Calculated properties

r²SCAN ΔSCF on r²SCAN+rVV10 geometries gives a surface Al atom (bonded to H and 3 O; 0.5 Å above the adsorbate-free surface's top heavy atom) beside reacted Si2H6 (split into H5Si2 (on O) and H (on Al)) on clean α-Al2O3(0001) slab (surface coverage 0.73 nm⁻²) (remark: its lab check passed, but had no case like this; other products may be lower) an Al 2p3/2 relative binding energy (substrate line set to zero) of -0.22 eV, an initial-state contribution to the substrate-referenced aluminum 2p3/2 binding-energy shift of -0.39 eV and a final-state (screening) contribution to the Al 2p3/2 binding energy shift from the substrate line of 0.17 eV.
r²SCAN ΔSCF on r²SCAN+rVV10 geometries gives a surface Al atom (bonded to 6 Ru and 4 Al, and to Al of the adsorbate; 0.1 Å below the adsorbate-free surface's top heavy atom) beside intact adsorbed AlMeCl2 on bare RuAl(110) surface (surface coverage 1.00 nm⁻²) (remark: its lab check passed, but had no case like this; at best metastable, as a reacted form is lower) an Al 2p3/2 relative binding energy (substrate line set to zero) of 0.12 eV, an initial-state contribution to the substrate-referenced aluminum 2p3/2 binding-energy shift of 0.29 eV and a final-state (screening) contribution to the Al 2p3/2 binding energy shift from the substrate line of -0.17 eV.